At the SCAN+rVV10 level, ZrPt2S3Se3 (space group P3m1, #156) shows a ΔEf of -0.9 eV atom⁻¹.